Calculated properties

formula & symmetry & method & mean atomic volume [Å^3/atom] \\
\hline
ordered In$_{0.25}$Al$_{0.75}$P & Amm2 & GFN1-xTB (tight binding) & 23 \\